{"formula": "H/Si(100)-(2×1) (1 H per dimer atom) vs a-SiO2 (OH density 4.1 nm⁻²)", "case": "initial uptake of tricarbonyl(trimethylenemethane)ruthenium after the inhibitor trimethoxy(propyl)silane (100 Pa; a full layer wherever it stays), precursor pressure of 10 Pa", "xc": "transition-state theory on r2SCAN+rVV10 (no better than guessing on published processes)", "remark": "this method missed its lab check on sticking probabilities; first steps on ideal surfaces, not a film's selectivity; one patch of a glass that a learned potential made; the limits are for a further step that takes 1 s or no time; the reference surface relaxed to a lower form; the slab has a lower form; this approach missed its lab check on selectivity; uptake on H-terminated Si is rough", "lower bound on log10 of the uptake rate on hydrogen-terminated silicon relative to SiO2 at 250 °C": -7.7, "lower bound on log10 of the uptake rate on hydrogen-terminated silicon relative to SiO2 at 350 °C": -6.6, "high end of the range of log10(rate of uptake on Si with H termination / rate on SiO2) at 250 °C": -6.2, "high end of the range of log10(rate of uptake on Si with H termination / rate on SiO2) at 350 °C": -3.3}